At the OFR2 level, YZrF6 (Fm-3m) (+1.5% uniaxial strain along [110]) shows a density of states within about 0.2 eV of the Fermi level of 0.946 states/eV per atom. At the HSE level, V3Fe (Pm-3n, #223) (-2.25% biaxial strain in the (001) plane) shows a density of states within about 0.2 eV of the Fermi level of 0.544 states/eV per atom, an energy relative to the unstrained cell of 21.50 meV/atom and a mean in-plane stress, positive in tension of -13.10 GPa. According to LDA, Rh5Au (P4/mmm, #123) has a density of states within about 0.2 eV of the Fermi level of 1.351 states/eV per atom. According to r2SCAN+rVV10, Sc6Al2O (Fm-3m, #225) has a density of states within about 0.2 eV of the Fermi level of 1.000 states/eV per atom. According to TPSS, bismuth oxytelluride (Bi2O2Te) (I4/mmm, #139) (+0.8% biaxial strain in the (001) plane) has a density of states within about 0.2 eV of the Fermi level of 0.056 states/eV per atom, an energy relative to the unstrained cell of 1.284 meV/atom and a mean in-plane stress, positive in tension of 1.317 GPa. At the HISS level, NbRh5 (Cmmm, #65) (-1.2% biaxial strain in the (001) plane) shows a density of states within about 0.2 eV of the Fermi level of 0.422 states/eV per atom, an energy relative to the unstrained cell of 6.387 meV/atom and a mean in-plane stress, positive in tension of -6.282 GPa. According to r²SCAN, Y2Pt3RhAl2 (P3m1, #156) has a density of states within about 0.2 eV of the Fermi level of 0.463 states/eV per atom. According to GGA-PBEsol, RuSn2 (I4/mcm, #140) (+1.6% biaxial strain in the (100) plane, other dimensions held) has a density of states within about 0.2 eV of the Fermi level of 0.670 states/eV per atom, an energy relative to the unstrained cell of 9.304 meV/atom and a mean in-plane stress, positive in tension of 4.620 GPa. According to LDA, Ba2Cu (I4/mmm) (on the lattice of Ba2Ag) has a density of states within about 0.2 eV of the Fermi level of 1.088 states/eV per atom and a mean Fermi velocity of 3.492 10⁵ m/s. At the HSE level, Ca3ZnAl3Sn2 (P-62m, #189) shows a density of states within about 0.2 eV of the Fermi level of 0.289 states/eV per atom. At the PBEsol+D3(BJ) level, AgCdSbO4 (I-4) (on the lattice of AgZnSbO4) shows a density of states within about 0.2 eV of the Fermi level of 0.309 states/eV per atom. At the r2SCAN+D3(BJ)-ATM+SOC level, Ti3NbAl2C2 (P3m1, #156) shows a density of states within about 0.2 eV of the Fermi level of 0.345 states/eV per atom.